DFT results

We ran SOGGA11 on Sc₄Pd₄SnPb (P4/mnc) and found that its density of electronic states g(E) within roughly 0.4 eV on either side of the Fermi level is 0.512 states/eV per atom.
We ran r²SCAN+rVV10 on Nb₃NiO₈ (Cm) and found that its density of electronic states g(E) within roughly 0.4 eV on either side of the Fermi level is 0.191 states/eV per atom, its degree of spin polarisation around EF is -5.33 % and its maximum atom-resolved spin moment is 1.664 Bohr magnetons.